First-principles data

- Tl2Cr9MoS16 in P-1: r2SCAN atomic volume 18.9 Å³ per atom
- YGe3 in Pm-3m: r2SCAN atomic volume 19.9 Å³ per atom
- Li3Ni2In3O8 in F222: r2SCAN atomic volume 10.3 Å³ per atom
- RaBaTe2 in R-3m: HSEsol atomic volume 44.0 Å³ per atom